Formula	Space group	System	Theory	Remark	Result	lab value
fluorite-type LuH2	Fm-3m	(111) surface, 11.6 Å film	r²SCAN+D3(BJ)	doubtful: it includes the strain energy of another functional's geometry	E_surf 1.15 J/m2	-
Ge₂BiSb₃Te₈	No. 6	-	DFT (LDA)	doubtful: it includes the strain energy of another functional's geometry	formation enthalpy 0.03 eV atom⁻¹	-
SnS	No. 62	(110) surface plane, thickness t = 7.5 Å	DFT-PBEsol	-	E_vac − E_VBM 5.16 eV	SnS (Pnma): ionisation energy = 4.71 eV (single crystal, 300 K, XPS)
YGaO₃	No. 155	-	DFT-PBEsol	-	formation enthalpy -2.69 eV atom⁻¹	-
Li₄PCl	No. 166	(112̄0) surface plane, thickness t = 8.4 Å	DFT-PBE	-	CBM depth below vacuum 2.56 eV	-
Al₂PAs	No. 115	P(Al)[0], 32-atom cell, chemical potentials of the pure elements	DFT-PBE	-	E_f 2.76 eV	-
Mo2Co2Ni	I4/mmm	-	DFT-PBEsol	-	magnetization M 0.54 μB/atom	-
CoPdSi2	P21	(100) surface, 13.9 Å film	DFT-PBE	-	work function φ 4.65 eV	-
Na₂AgSb	No. 63	-	HSE06@PBE	-	calculated bandgap 1.07 eV	-
2H-TaS2	P63/mmc	sheet, 5 layers	PBE+D3(BJ)	-	cleavage energy 0.56 J/m2	-
TaW	Cmmm	(010) surface, 11.6 Å film	DFT-PBE	-	work function φ 4.77 eV	-
Ag2ClBr	R-3m	(11-20) surface, 7.9 Å film	DFT-PBE	-	CBM depth below vacuum 4.56 eV	-
SnPbSSe	No. 156	(112̄0) surface plane, thickness t = 8.1 Å	HSE03	doubtful: the cells may differ in a second way, such as a distortion that only some of them made, so their differences needn't come from the stated change	E_vac − E_VBM 4.69 eV	-
Ba₃Sr	No. 225	-	DFT-PBEsol	-	unit cell dimension a 9.657 Å; mass density 3.685 g/cm3; ⟨d_NN⟩ 4.181 Å; minimum atomic pair distance r_min 4.181 Å	-
Na₂PdI₂Br₄	No. 139	-	DFT-r2SCAN	doubtful	hole conductivity effective mass (directional harmonic mean) 0.909 m_0	-
rock-salt ScBi	No. 225	(001) surface plane, thickness t = 18.0 Å	DFT-PBEsol	-	work function φ 4.22 eV	-